PET-OMat-S (machine-learned potential) predicts that Y2Sc4InN7 (R3m, rhombohedral) has an average volume per atom of 12.6 Å³/atom.
r2SCAN meta-GGA predicts that a two-dimensional crystal of SnPtS2Se2 (εyy = +2%, other strain components zero, y in-plane and ⊥ shortest lattice vector) has a theoretical minimum direct energy gap of 1.568 eV.